{"formula": "IrH(PF3)4 + NH2 → Ir(PF3)4 + NH3 (abstraction, gas phase)", "xc": "ωB97X-D3(BJ)", "Hirshfeld charge on the Ir in the first product [e]": -0.24, "N-H distance (new bond in the second product) [Å]": 1.01, "N-H Mayer bond order (new bond in the second product)": 1.00, "Hirshfeld charge on the N in the second product [e]": -0.33}